Calculated properties

compound	space group	method	result
Hf$_{3}$V$_{8}$W	P3m1	r2SCAN	avg. Bader vol. (Hf) 15.5 Å^3; avg. Bader vol. (V) 14.6 Å^3; avg. Bader vol. (W) 23.1 Å^3
CsRbPdH$_{2}$	R3m	r2SCAN+rVV10	avg. Bader vol. (Cs) 40.9 Å^3; avg. Bader vol. (Rb) 31.6 Å^3; avg. Bader vol. (Pd) 35.1 Å^3; avg. Bader vol. (H) 13.6 Å^3
ZnPt$_{2}$RhO$_{6}$	Cmmm	r2SCAN	avg. Bader vol. (Zn) 9.6 Å^3; avg. Bader vol. (Pt) 12.9 Å^3; avg. Bader vol. (Rh) 15.3 Å^3; avg. Bader vol. (O) 10.1 Å^3
Mg$_{2}$Co$_{5}$SnB$_{2}$	P4/mbm	r2SCAN	avg. Bader vol. (Mg) 5.2 Å^3; avg. Bader vol. (Co) 13.8 Å^3; avg. Bader vol. (Sn) 17.6 Å^3; avg. Bader vol. (B) 8.7 Å^3
AgAuSb$_{4}$	P2$_{1}$/c	r2SCAN+rVV10	avg. Bader vol. (Ag) 20.2 Å^3; avg. Bader vol. (Au) 23.8 Å^3; avg. Bader vol. (Sb) 26.8 Å^3
Mg$_{2}$Zn	I4/mcm	r2SCAN	avg. Bader vol. (Mg) 11.2 Å^3; avg. Bader vol. (Zn) 35.9 Å^3
Ca$_{2}$PtCu$_{3}$Al$_{4}$	P$\bar{4}$m2	r2SCAN	avg. Bader vol. (Ca) 13.8 Å^3; avg. Bader vol. (Pt) 31.3 Å^3; avg. Bader vol. (Cu) 24.6 Å^3; avg. Bader vol. (Al) 11.8 Å^3
Sr$_{3}$PdCu$_{3}$	C2/m	r2SCAN	avg. Bader vol. (Sr) 21.9 Å^3; avg. Bader vol. (Pd) 29.7 Å^3; avg. Bader vol. (Cu) 28.2 Å^3
Ca$_{3}$FeAlSi$_{3}$O$_{12}$	Ia$\bar{3}$	r2SCAN+U	avg. Bader vol. (Ca) 10.9 Å^3; avg. Bader vol. (Fe) 7.4 Å^3; avg. Bader vol. (Al) 3.3 Å^3; avg. Bader vol. (Si) 2.9 Å^3; avg. Bader vol. (O) 13.5 Å^3
LaCu3Ga2	Cmmm	r2SCAN	avg. Bader vol. (La) 21.2 Å^3; avg. Bader vol. (Cu) 14.6 Å^3; avg. Bader vol. (Ga) 17.3 Å^3
Ti$_{2}$MnPt$_{3}$	P4/mmm	r2SCAN	avg. Bader vol. (Ti) 9.7 Å^3; avg. Bader vol. (Mn) 10.6 Å^3; avg. Bader vol. (Pt) 20.3 Å^3
LaNi4Au8	I4/mmm	r2SCAN	avg. Bader vol. (La) 19.2 Å^3; avg. Bader vol. (Ni) 11.4 Å^3; avg. Bader vol. (Au) 18.9 Å^3
Rh3PtGe4	Pm	r2SCAN	avg. Bader vol. (Rh) 16.5 Å^3; avg. Bader vol. (Pt) 19.2 Å^3; avg. Bader vol. (Ge) 13.6 Å^3
MnRhSi	P$\bar{6}$2m	r2SCAN	avg. Bader vol. (Mn) 11.0 Å^3; avg. Bader vol. (Rh) 17.6 Å^3; avg. Bader vol. (Si) 12.9 Å^3
ZnTlSb	Pnma	r2SCAN+rVV10	avg. Bader vol. (Zn) 16.8 Å^3; avg. Bader vol. (Tl) 27.4 Å^3; avg. Bader vol. (Sb) 31.7 Å^3
La$_{7}$Y$_{5}$Nb$_{4}$O$_{28}$	Pm	r2SCAN	avg. Bader vol. (La) 18.2 Å^3; avg. Bader vol. (Y) 12.5 Å^3; avg. Bader vol. (Nb) 9.0 Å^3; avg. Bader vol. (O) 14.4 Å^3